Calculated properties

SrHgSbH in P3̄m1, element: Sr by PBEsol, harmonic → one-dimensional root mean square displacement of strontium atoms at 298 K (PBEsol) 0.138 Å
SrMgBiH (strontium magnesium bismuth hydride) in P3̄m1, element: Sr by PBEsol, harmonic → one-dimensional root mean square displacement of strontium atoms at 298 K (PBEsol) 0.164 Å